Simulation summary

* amorphous InGaZnO4, In atom (with a share of the trapped electrons; neighbours O at 2.08, 2.10 and 2.36 Å; nearest metal Zn at 2.93 Å; 3.27 Å from the defect) at an O vacancy holding one H (charge -1; as H on metal; the missing O was bonded to 2 In, 1 Ga and 1 Zn; nearest metals Zn at 1.6 Å, Ga at 2.2 Å, In at 2.4 Å, Ga at 3.1 Å and In at 3.3 Å): LAK ΔSCF on r²SCAN geometries (remark: not checked against measurements; a learned potential made the glass; metals trap two of the electrons, and in HSE06 such forms are almost never as stable as charge +1; without the cell's charged background, about 0.2 eV higher per unit of positive charge) indium 3d core-level binding energy minus its mean value in the film without defects -0.24 eV
* amorphous indium gallium zinc oxide with an atomic ratio of In:Ga:Zn = 2:2:1, In atom (neighbours O at 2.13, 2.14, 2.16, 2.22 and 2.25 Å; H at 1.87 Å; nearest metal Ga at 3.07 Å; 1.87 Å from the defect) at interstitial H (charge -1; as H on metal; nearest metals In at 1.9 Å, In at 2.0 Å, In at 2.8 Å, In at 3.1 Å and In at 3.4 Å): HSE06 ΔSCF on r²SCAN geometries (remark: not checked against measurements; a learned potential made the glass; usually not the lowest form at this charge; without the cell's charged background, about 0.2 eV higher per unit of positive charge) indium 3d core-level binding energy minus its mean value in the film without defects -0.61 eV
* amorphous In-Ga oxide (In:Ga = 1:1), In atom (neighbours O at 2.12, 2.13, 2.15, 2.22 and 2.26 Å; H at 1.83 Å; nearest metal Ga at 3.06 Å; 1.83 Å from the defect) at interstitial H (charge -1; as H on metal; nearest metals In at 1.8 Å, Ga at 2.3 Å, Ga at 2.9 Å, In at 3.0 Å and Ga at 3.2 Å): r²SCAN ΔSCF (remark: not checked against measurements; a learned potential made the glass; usually not the lowest form at this charge; without the cell's charged background, about 0.2 eV higher per unit of positive charge) indium 3d core-level binding energy minus its mean value in the film without defects -0.77 eV
* amorphous In2O3, metal atom (of those within 4 Å) whose 1s level changes most at interstitial H (charge +1): HSE06 ΔSCF on r²SCAN geometries (remark: not checked against measurements; a learned potential made the glass; without the cell's charged background, about 0.2 eV higher per unit of positive charge; some sites aren't minima in HSE06; some sites include a lasting rearrangement of the glass) In 3d binding energy minus its mean value in the defect-free film (averaged over 16 In sites) 0.28 eV, minimum In 3d core-level shift (CLS) across 16 In sites, referenced to the mean In binding energy in the defect-free film -0.14 eV, In 3d binding energy minus its mean over In atoms in the defect-free film, highest of 16 sites where the atom in question is In 0.93 eV, ΔE$_B$(In 3d) relative to the In average in the defect-free film (mean of the 8 sites coordinated to 5 O) 0.33 eV, ΔE$_B$(In 3d) relative to the In average in the defect-free film (mean of the 7 sites coordinated to 6 O) 0.14 eV
* amorphous indium gallium zinc oxide with an atomic ratio of In:Ga:Zn = 3:1:2, In atom (with a share of the trapped electrons; neighbours O at 2.06, 2.07, 2.17, 2.26 and 2.27 Å; nearest metal In at 3.02 Å; 4.7 Å from the defect) at an O vacancy holding one H (charge -1; as H on metal; the missing O was bonded to 2 In, 1 Ga and 1 Zn; nearest metals Zn at 1.9 Å, Ga at 2.0 Å, In at 2.1 Å, In at 2.4 Å and Ga at 3.4 Å): LAK ΔSCF on r²SCAN geometries (remark: not checked against measurements; a learned potential made the glass; it may ionize in a larger cell; metals trap two of the electrons, and in HSE06 such forms are almost never as stable as charge +1; without the cell's charged background, about 0.2 eV higher per unit of positive charge) indium 3d core-level binding energy minus its mean value in the film without defects -0.34 eV
* amorphous In-Zn oxide (In:Zn = 1:3), In atom (neighbours O at 2.10, 2.11, 2.16, 2.19 and 2.20 Å; nearest metal Zn at 2.95 Å), defect-free, quenched sample 1: r²SCAN ΔSCF (remark: not checked against measurements; a learned potential made the glass) indium 3d core-level binding energy minus its mean value in the film without defects 0.13 eV
* amorphous indium gallium zinc oxide with an atomic ratio of In:Ga:Zn = 1:1:2, In atom (with a share of the trapped electrons; neighbours O at 2.19, 2.19, 2.19 and 2.37 Å; nearest metal In at 2.86 Å; 2.92 Å from the defect) at an O vacancy holding one H (charge -1; as H on metal; the missing O was bonded to 1 In and 2 Zn; nearest metals Zn at 1.9 Å, Zn at 2.3 Å, Zn at 2.9 Å, In at 2.9 Å and Zn at 3.3 Å): LAK ΔSCF on r²SCAN geometries (remark: not checked against measurements; a learned potential made the glass; it may ionize in a larger cell; metals trap two of the electrons, and in HSE06 such forms are almost never as stable as charge +1; includes a lasting rearrangement of the glass; without the cell's charged background, about 0.2 eV higher per unit of positive charge) indium 3d core-level binding energy minus its mean value in the film without defects -0.62 eV
* amorphous indium gallium zinc oxide with an atomic ratio of In:Ga:Zn = 5:1:6, In atom (with a share of the trapped electrons; neighbours O at 2.15, 2.17, 2.18, 2.22 and 2.29 Å; nearest metal In at 2.94 Å; 1.89 Å from the defect) at an O vacancy holding one H (charge -1; as H on metal; the missing O was bonded to 2 In and 2 Zn; nearest metals In at 1.6 Å, In at 1.9 Å, In at 2.5 Å, Zn at 2.5 Å and Zn at 2.8 Å): r²SCAN ΔSCF (remark: not checked against measurements; a learned potential made the glass; it may ionize in a larger cell; metals trap two of the electrons, and in HSE06 such forms are almost never as stable as charge +1; includes a lasting rearrangement of the glass; without the cell's charged background, about 0.2 eV higher per unit of positive charge) indium 3d core-level binding energy minus its mean value in the film without defects -0.52 eV
* amorphous indium gallium zinc oxide with an atomic ratio of In:Ga:Zn = 3:1:1, In atom (neighbours O at 2.07, 2.14, 2.15, 2.29 and 2.38 Å; H at 1.89 Å; nearest metal Zn at 2.93 Å; 1.89 Å from the defect) at interstitial H (charge -1; as H on metal; nearest metals In at 1.9 Å, In at 2.0 Å, In at 2.7 Å, Zn at 2.9 Å and In at 3.2 Å): LAK ΔSCF on r²SCAN geometries (remark: not checked against measurements; a learned potential made the glass; usually not the lowest form at this charge; includes a lasting rearrangement of the glass; without the cell's charged background, about 0.2 eV higher per unit of positive charge) indium 3d core-level binding energy minus its mean value in the film without defects -0.16 eV
* amorphous indium gallium zinc oxide with an atomic ratio of In:Ga:Zn = 2:1:2, metal atom (of those within 4 Å) whose 1s level changes most at interstitial H (charge +1): r²SCAN ΔSCF (remark: not checked against measurements; a learned potential made the glass; without the cell's charged background, about 0.2 eV higher per unit of positive charge; some sites include a lasting rearrangement of the glass) In 3d binding energy minus its mean value in the defect-free film (averaged over 6 In sites) 0.24 eV, minimum In 3d core-level shift (CLS) across 6 In sites, referenced to the mean In binding energy in the defect-free film -0.09 eV, In 3d binding energy minus its mean over In atoms in the defect-free film, highest of 6 sites where the atom in question is In 0.43 eV, ΔE$_B$(In 3d) relative to the In average in the defect-free film (mean of the 3 sites coordinated to 5 O) 0.35 eV, ΔE$_B$(In 3d) relative to the In average in the defect-free film (mean of the 3 sites coordinated to 6 O) 0.12 eV
* amorphous In-Ga-Zn oxide (In:Ga:Zn = 1:3:2), In atom (with a share of the trapped electrons; neighbours O at 2.19, 2.23, 2.35, 2.45 and 2.55 Å; nearest metal Zn at 2.72 Å; 2.04 Å from the defect) at an O vacancy (charge 0; the missing O was bonded to 1 In, 1 Ga and 1 Zn; nearest metals Zn at 1.7 Å, In at 2.0 Å, Ga at 2.6 Å, Zn at 3.2 Å and Ga at 3.6 Å): HSE06 ΔSCF on r²SCAN geometries (remark: not checked against measurements; a learned potential made the glass) indium 3d core-level binding energy minus its mean value in the film without defects -0.69 eV
* a-InZnO (In:Zn = 1:1), In atom (neighbours O at 2.11, 2.15, 2.25 and 2.31 Å; H at 1.80 Å; nearest metal Zn at 3.06 Å; 1.8 Å from the defect) at an O vacancy holding one H (charge -1; as H on metal; the missing O was bonded to 2 In and 1 Zn; nearest metals In at 1.9 Å, Zn at 2.1 Å, In at 2.2 Å, In at 3.2 Å and Zn at 3.6 Å): HSE06 ΔSCF on r²SCAN geometries (remark: not checked against measurements; a learned potential made the glass; the structure isn't a minimum in HSE06; it may ionize in a larger cell; metals trap two of the electrons, and in HSE06 such forms are almost never as stable as charge +1; without the cell's charged background, about 0.2 eV higher per unit of positive charge) indium 3d core-level binding energy minus its mean value in the film without defects 0.53 eV